Computed values

RPBE//rev-vdW-DF2 run on reaction CN* → C* + N* on Ir(211) precovered with 3.7 CHC per nm², lateral cell area: 1.09 nm² (remark: not checked against measurements; the search may have missed a lower arrangement of the layer) finished: energy change of the surface reaction, each species adsorbed on its own = 0.80 eV
rev-vdW-DF2 run on the reaction Al(C2H5)F2* → AlF2* + C2H5* on Al-terminated D023-ZrAl3(110) (remark: this method puts whole depositions too far uphill) finished: energy change of the surface reaction, each species adsorbed on its own = 0.45 eV